Computed values

At the rev-vdW-DF2 on r2SCAN+rVV10 geometries level, one NO molecule on free-standing monolayer h-BN with a triangular nine-atom hole (six B and three N) whose 9 rim atoms each carry one H (remark: r2SCAN+rVV10 missed its lab check on the few such cases measured; partly strain, at r2SCAN+rVV10's lattice constant) shows a barrier to pass through the sheet from its deepest physisorption well of 0.179 eV.